Computed values

With optPBE-vdW, we obtain for Rb2MgGeO4 in I-4 an elastic stiffness coefficient c33 of 59.23 GPa, an elastic stiffness coefficient c44 of 28.02 GPa, an ω_max(Γ) of the simulation cell of 754.7 cm^-1, a Voigt-Reuss-Hill Poisson ratio ν_VRH of 0.311, a longitudinal acoustic velocity (polycrystalline average) of 4.752 km s⁻¹ and a transverse sound velocity vt of the polycrystalline aggregate of 2.490 km s⁻¹.
Calculations on ZnCd3As4P4 in P1 with PET-MAD-S 1.6 (machine-learned potential) yield a transverse sound velocity vt of the polycrystalline aggregate of 2.189 km s⁻¹ and a Debye temperature ΘD from the average sound velocity of 254.9 K.
With HSE06, we obtain for NbZr2C in Cmcm a minimum optical phonon frequency ω_min at the Γ point (imaginary modes negative) of 82.64 cm^-1.
With LDA, we obtain for TiTaW2Mo4 in P4/mmm, #123 (remark: doubtful: it includes the strain energy of another functional's geometry) a ΔHf of -0.15 eV/atom.
Calculations on VSe in P-6m2, #187 with LDA yield an electronic DOS in a window of about ±0.2 eV centered on the Fermi energy of 0.844 states/eV per atom and an average Fermi velocity of 3.137 10⁵ m/s.
With r2SCAN, we obtain for brownmillerite Sr2In2O5 (-1% [001] uniaxial strain) a minimum optical phonon frequency ω_min at the Γ point (imaginary modes negative) of 74.04 cm^-1, an average high-frequency dielectric constant of 3.858 and a n∞ (orientational average) of 1.964.
Calculations on Pt4Zn3Al in I4/mmm with PBEsol yield an electronic DOS in a window of about ±0.2 eV centered on the Fermi energy of 0.213 states/eV per atom, a polycrystalline shear modulus in the Voigt-Reuss-Hill approximation of 80.57 GPa, an isotropic Young's modulus in the Voigt–Reuss–Hill (VRH) scheme of 213.6 GPa, an elastic stiffness coefficient c11 of 295.5 GPa, an elastic stiffness coefficient c12 of 165.2 GPa and an elastic stiffness coefficient c13 of 163.8 GPa.
With r2SCAN, we obtain for ordered K0.5Rb0.5HF2 in I422, #97 (at p = 4 GPa) a relative volume variation of -9.810 %.
With MACE-MPA-0 (machine-learned potential), we obtain for ordered Ag2HgSiTe2.5Se1.5 in P1, #1 a polycrystalline shear modulus in the Voigt-Reuss-Hill approximation of 11.18 GPa, an isotropic Young's modulus in the Voigt–Reuss–Hill (VRH) scheme of 30.36 GPa, an ω_max(Γ) of the simulation cell of 351.9 cm^-1, an Ag2HgSiTe4–Ag2HgSiSe4 mixing energy (Pmn21 endmembers as reference) of 8.314 meV per atom, a Voigt-Reuss-Hill Poisson ratio ν_VRH of 0.358 and a longitudinal acoustic velocity (polycrystalline average) of 2.898 km s⁻¹.
With rev-vdW-DF2, we obtain for In2B2AsP3 in P3m1, #156 a volume per atom of 18.1 Å3/atom.
Calculations on Fe2AsPTe2 in P-1, #2 with N12 yield a ΔHf of -0.46 eV/atom.
With SevenNet-l3i5 (machine-learned potential), we obtain for HfCuCd in P4/nmm, #129 a volume per atom of 19.0 Å3/atom.
Calculations on BaAuSn in P6_3/mmc, #194 ((11-20) in-plane biaxial strain of +1.5%) with HSEsol yield a volume per atom of 31.6 Å3/atom.
With HSE06, we obtain for KTlPdClBr3 in Pm, #6 a mean interatomic distance between thallium and its 8 nearest neighbouring atoms of 3.452 Å and a mean interatomic distance between potassium and its 8 nearest neighbouring atoms of 3.416 Å.
With r2SCAN, we obtain for PbAgO2 in P4/mmm, #123 (remark: without LO-TO splitting) a highest Γ-point phonon frequency of 531 cm^-1.
With HSE06, we obtain for KAlH2 in Cmcm, #63 a theoretical energy gap of 1.80 eV.